First-principles data

Calculations on potassium tetraperoxotantalate(V) (space group #121) with G₀W₀@r²SCAN yield a computed direct–fundamental quasiparticle gap difference (G₀W₀, electron–hole interaction neglected) of 0.17 eV. Calculations on the thallium molybdenum fluoride TlMo2F7 (space group #225) (transition: Néel) with r²SCAN+U fit to orders, mean field yield a mean-field T_N from exchange constants fitted to magnetic orderings of 340 K. Calculations on the barium chromium nickel arsenide Ba2Cr3NiAs4 (space group #2) with DFT-r2SCAN yield a formation energy of -0.72 eV/atom. Calculations on the cesium thallium tantalum sulfide CsTlTa2S6 (space group #156) with DFT-r2SCAN yield a computed energy gap of 0.40 eV.